Simulation summary

Calculations on CH3CHCH2 adsorbed on Si-terminated IrSi(011) (axes b < a < c) carrying 5.1 preadsorbed Cl per nm² (slab area 1.57 × 10⁻¹⁴ cm² per cell) with rev-vdW-DF2 yield a shortest C–Ir bond length between adsorbate and surface of 2.20 angstrom, a shortest C–Si bond length between adsorbate and surface of 1.89 angstrom, a length of the longest C-H bond within the adsorbed species of 1.11 angstrom and a longest carbon-carbon bond length in the adsorbate of 1.53 angstrom.

With rev-vdW-DF2, we obtain for CH2CH2OH on CH2CHCH2-precovered Ir(111) (2.9 CH2CHCH2/nm²) (slab area 1.03 × 10⁻¹⁴ cm² per cell) a shortest C–Ir bond length between adsorbate and surface of 2.12 angstrom, a shortest O–Ir bond length between adsorbate and surface of 2.24 angstrom, a length of the longest C-H bond within the adsorbed species of 1.11 angstrom, an intramolecular C–C bond length of the adsorbed species of 1.51 angstrom, a r(C–O) within the adsorbate of 1.46 angstrom and a r(O–H) within the adsorbate of 0.98 angstrom.